compound	symmetry	method	remark	result
Cs2SiAsP	Ima2	DFT (PBEsol)	-	ρ_calc 3.960 g cm⁻³; mean nearest-neighbour distance 2.794 Å; lattice constant a 6.283 Å; cell length b 14.26 Å; lattice parameter c 7.485 Å; avg. distance from P to its 2 NNs 2.287 Å
Al6PAs2Sb3	Pm	DFT (PBE)	-	ρ_calc 3.741 g cm⁻³; mean nearest-neighbour distance 2.511 Å; lattice constant a 5.919 Å; cell length b 4.202 Å; lattice parameter c 12.64 Å; cell angle beta (conventional cell) 90.02 °
K2ZnTe2	Ibam	DFT (PBE)	-	ρ_calc 3.594 g cm⁻³; mean nearest-neighbour distance 3.052 Å; lattice constant a 7.367 Å; cell length b 14.19 Å; lattice parameter c 7.048 Å; avg. distance from Zn to its 4 NNs 2.725 Å
ordered In0.5Al0.5P	Cm	DFT (PBE)	-	ρ_calc 3.610 g cm⁻³; mean nearest-neighbour distance 2.429 Å; lattice constant a 13.41 Å; cell length b 4.046 Å; lattice parameter c 7.016 Å; cell angle beta (conventional cell) 99.96 °
Mg3Zn3Al4N8	C2	r2SCAN meta-GGA	-	ρ_calc 4.045 g cm⁻³; mean nearest-neighbour distance 1.940 Å; lattice constant a 10.75 Å; cell length b 6.780 Å; lattice parameter c 5.509 Å; cell angle beta (conventional cell) 91.44 °
ordered Cs0.75Rb0.25H	Pm-3m	DFT (PBEsol)	-	ρ_calc 3.425 g cm⁻³; mean nearest-neighbour distance 3.093 Å; lattice constant a 6.186 Å; avg. distance from Rb to its 6 NNs 3.093 Å; avg. distance from Cs to its 6 NNs 3.093 Å
Bi3SbSeS2Te3	Cm	PBE+D3(BJ)	-	ρ_calc 7.112 g cm⁻³; mean nearest-neighbour distance 2.835 Å; lattice constant a 19.77 Å; cell length b 4.199 Å; lattice parameter c 7.241 Å; cell angle beta (conventional cell) 98.12 °
Ni2Pd2Pt2Si3	Amm2	DFT (PBE)	-	ρ_calc 10.78 g cm⁻³; mean nearest-neighbour distance 2.412 Å; lattice constant a 3.415 Å; cell length b 11.29 Å; lattice parameter c 6.428 Å; avg. distance from Pd to its 4 NNs 2.508 Å
La4P3N	Pm-3m	DFT (PBE)	-	ρ_calc 5.350 g cm⁻³; mean nearest-neighbour distance 2.951 Å; lattice constant a 5.903 Å; avg. distance from N to its 6 NNs 2.951 Å; avg. distance from P to its 6 NNs 2.951 Å
Sc2AlIn3N6	P1	DFT (PBE)	-	ρ_calc 5.188 g cm⁻³; mean nearest-neighbour distance 2.037 Å; lattice constant a 6.019 Å; cell length b 6.028 Å; lattice parameter c 6.527 Å; avg. distance from In to its 4 NNs 2.184 Å
WSn2	P6222	r2SCAN meta-GGA	-	ρ_calc 12.00 g cm⁻³; mean nearest-neighbour distance 2.903 Å; lattice constant a 5.198 Å; lattice parameter c 7.472 Å; avg. distance from W to its 10 NNs 2.962 Å
Nb2CN	Pnnm	DFT (PBE)	-	ρ_calc 8.030 g cm⁻³; mean nearest-neighbour distance 2.210 Å; avg. distance from N to its 6 NNs 2.231 Å; avg. distance from C to its 6 NNs 2.220 Å
Li4Ta3NbO12	R3	r2SCAN meta-GGA	-	ρ_calc 6.745 g cm⁻³; mean nearest-neighbour distance 1.934 Å; lattice constant a 5.136 Å; lattice parameter c 27.66 Å; avg. distance from Nb to its 6 NNs 1.996 Å; avg. distance from Ta to its 6 NNs 1.997 Å
ordered Si0.75Ge0.25	C2	r2SCAN meta-GGA	-	ρ_calc 3.443 g cm⁻³; mean nearest-neighbour distance 2.392 Å; lattice constant a 8.139 Å; cell length b 8.111 Å; lattice parameter c 6.878 Å; cell angle beta (conventional cell) 90.30 °
Cs3P2Br9	P-3m1	r2SCAN meta-GGA	-	ρ_calc 4.077 g cm⁻³; mean nearest-neighbour distance 2.784 Å; lattice constant a 7.702 Å; lattice parameter c 9.354 Å; average distance from Br to the nearest atom 2.547 Å
SrCaPbTiO6	I-4	DFT (PBEsol)	-	ρ_calc 6.230 g cm⁻³; mean nearest-neighbour distance 2.077 Å; lattice constant a 5.589 Å; lattice parameter c 8.170 Å; avg. distance from Sr to its 8 NNs 2.688 Å; avg. distance from Ca to its 8 NNs 2.605 Å
ordered Al0.25In0.5Ga0.25Te	I222	DFT (PBEsol)	-	ρ_calc 6.182 g cm⁻³; mean nearest-neighbour distance 2.862 Å; lattice constant a 6.859 Å; cell length b 8.058 Å; lattice parameter c 8.133 Å; avg. distance from In to its 4 NNs 3.102 Å
ZnCd7Te8	P3m1	DFT (PBEsol)	-	ρ_calc 5.833 g cm⁻³; mean nearest-neighbour distance 2.752 Å; lattice constant a 9.087 Å; lattice parameter c 7.455 Å; avg. distance from Cd to its 4 NNs 2.807 Å; avg. distance from Zn to its 4 NNs 2.656 Å
Sn3Si5GeC9	P31m	DFT (PBEsol)	-	ρ_calc 5.067 g cm⁻³; mean nearest-neighbour distance 1.928 Å; lattice constant a 5.649 Å; lattice parameter c 8.032 Å; avg. distance from Si to its 4 NNs 1.940 Å; avg. distance from Ge to its 4 NNs 2.020 Å
ordered Ba0.5Sr0.5Te	P4/mmm	DFT (PBEsol)	-	ρ_calc 5.083 g cm⁻³; mean nearest-neighbour distance 3.397 Å; avg. distance from Ba to its 6 NNs 3.397 Å; avg. distance from Sr to its 6 NNs 3.397 Å
NaLaHfZrO6	Cm	DFT (PBEsol)	-	ρ_calc 6.616 g cm⁻³; mean nearest-neighbour distance 2.132 Å; lattice constant a 9.854 Å; cell length b 5.766 Å; lattice parameter c 5.716 Å; cell angle beta (conventional cell) 125.4 °
W3Au	Fm-3m	r2SCAN meta-GGA	doubtful	ρ_calc 19.00 g cm⁻³
Si2GeO6	C2	DFT (PBEsol)	-	ρ_calc 3.170 g cm⁻³; mean nearest-neighbour distance 1.639 Å; lattice constant a 8.664 Å; cell length b 4.933 Å; lattice parameter c 5.511 Å; cell angle beta (conventional cell) 90.67 °
IrSe2	C2/m	r2SCAN meta-GGA	-	ρ_calc 9.908 g cm⁻³; mean nearest-neighbour distance 2.467 Å; lattice constant a 18.64 Å; cell length b 3.758 Å; lattice parameter c 5.027 Å; cell angle beta (conventional cell) 90.02 °